Computed values

When subsurface interstitial S in stepped Ru(10-15) (S in its lowest-energy position at depths up to 2.15 Å, 1.0 atoms nm⁻²) is calculated with rev-vdW-DF2 (remark: this method missed its lab check on pure metals; a host atom moved far off its site; metastable, as a structure with a displaced host atom lies lower), the S incorporation energy referenced to gaseous H2S minus H2 (negative means exothermic) is 1.14 eV and the energy relative to adsorbed S is 4.05 eV. We ran BEEF-vdW on rescaled rev-vdW-DF2 geometries on subsurface F interstitial at the Sc-terminated ScSi(010) surface (with c < a < b, 1.7 fluorine atoms per square nanometre, lowest-energy site up to 2.15 Å beneath the surface) (remark: the same calculation in rev-vdW-DF2 missed its lab check on pure metals; run without spin, though it may be magnetic; metastable, as a structure with a displaced host atom lies lower) and found that its formation energy of absorbed fluorine from HF(g) with ½ H2(g) as byproduct (negative means exothermic) is 1.26 eV and its energy relative to adsorbed F is 3.56 eV. When subsurface B interstitial at the Si-terminated NbSi2(10-12) surface (B in its lowest-energy position at depths up to 2.15 Å, 1.0 atoms nm⁻²) is calculated with RPBE on rescaled rev-vdW-DF2 geometries (remark: the same calculation in rev-vdW-DF2 missed its lab check on pure metals), the energy change on absorbing one boron atom from BH3 gas, leaving 3/2 H2 in the gas phase (negative if energy is released) is -0.72 eV and the energy relative to adsorbed B is 0.20 eV. When subsurface N interstitial in Cu(110) (N in its lowest-energy position at depths up to 2.15 Å, 1.8 atoms nm⁻²) is calculated with BEEF-vdW on rescaled rev-vdW-DF2 geometries (remark: the same calculation in rev-vdW-DF2 missed its lab check on pure metals; a host atom moved far off its site), the energy change on absorbing one nitrogen atom from NH3 gas, leaving 3/2 H2 in the gas phase (negative if energy is released) is 2.58 eV and the energy relative to adsorbed N is 0.54 eV. We ran rev-vdW-DF2 on Si-terminated hexagonal MoSi2(10-11) slab with B in a subsurface interstitial position (B in its lowest-energy position at 2.15–4.3 Å depth, 1.4 atoms nm⁻²) (remark: this method missed its lab check on pure metals) and found that its energy change on absorbing one boron atom from BH3 gas, leaving 3/2 H2 in the gas phase (negative if energy is released) is 0.29 eV and its energy relative to adsorbed B is 1.17 eV. We ran RPBE on rescaled rev-vdW-DF2 geometries on subsurface interstitial H under the Al-terminated θ-CuAl2(001) surface (1.4 H atoms/nm², most stable site up to 2.15 Å deep) (remark: the same calculation in rev-vdW-DF2 missed its lab check on pure metals) and found that its H solution energy relative to half a gas-phase H2 molecule (negative if exothermic) is 0.59 eV and its energy relative to adsorbed H is 0.56 eV. We ran r2SCAN+rVV10 on rescaled rev-vdW-DF2 geometries on interstitially dissolved H in the subsurface region of Ti5Si3(0001) terminated by Si and Ti (H in its lowest-energy position at depths up to 2.15 Å, 2.1 atoms nm⁻²) (remark: the same calculation in rev-vdW-DF2 missed its lab check on pure metals; the slab may have a lower magnetic state) and found that its H solution energy relative to half a gas-phase H2 molecule (negative if exothermic) is -0.60 eV and its energy relative to adsorbed H is 0.87 eV. When subsurface S interstitial in Rh(110) (S in its lowest-energy position at depths up to 2.15 Å, 1.6 atoms nm⁻²) is calculated with RPBE on rescaled rev-vdW-DF2 geometries (remark: the same calculation in rev-vdW-DF2 missed its lab check on pure metals; a host atom moved far off its site), the S incorporation energy referenced to gaseous H2S minus H2 (negative means exothermic) is 1.30 eV and the energy relative to adsorbed S is 3.11 eV.